DFT results

compound	symmetry	system	functional	substitution energy [eV]
ordered Sn0.4Ge0.2Si0.4	P-1, triclinic	indium incorporated on the germanium sublattice, 1 in 6	PET-OMat-S (machine-learned potential)	0.30